First-principles data

* HfO2 in Pca21, vacancy of Hf, net spin 0 μB at charge -2 and 1 μB at charge -3, in a metastable form at charge -3: DD-r2SCAN (remark: a lower electronic state was found; one charge is never the lowest (negative U); one vibration describes it poorly; such barriers missed their lab check, and real ones can be far lower) hole capture barrier Eb (classical, CCD, initial charge state q = -3) 0.27 eV
* beta-Si3N4 in P63/m, N on Si's site, net spin 1 μB at charge -4 and 0 μB at charge -5: HSE06 hybrid DFT (remark: one charge is never the lowest (negative U); the same atoms are lower as another defect; an unsure charge correction; such barriers missed their lab check, and real ones can be far lower) classical electron capture barrier at charge -4 from the configuration coordinate diagram 0.03 eV, Marcus barrier for electron capture in charge state -4 0.02 eV
* monoclinic indium gallium zinc oxide in P2/m, monoclinic, substitutional S on the O site, cations ordered, O site, first shell of 1 Ga + 3 In with mean distance 2.15 Å, m_tot = 1 μB at q = +1 and 0 μB at q = 0, metastable (not lowest-energy) state at q = +1: DD-r2SCAN (remark: one charge is never the lowest (negative U); the carrier changes its orbital on the way; such barriers missed their lab check, and real ones can be far lower) classical electron capture barrier at charge +1 from the configuration coordinate diagram 0.62 eV, Marcus barrier for electron capture in charge state +1 1.22 eV, Marcus barrier for hole capture in charge state 0 0.00 eV
* gallium mononitride, substitutional Cd on the Ga site complexed with a N monovacancy, total magnetic moment 1 μB for q = +1 and 0 μB for q = 0: DD-r2SCAN (remark: one charge is never the lowest (negative U); from an extrapolated curve; such barriers missed their lab check, and real ones can be far lower) hole capture barrier Eb (classical, CCD, initial charge state q = 0) 0.01 eV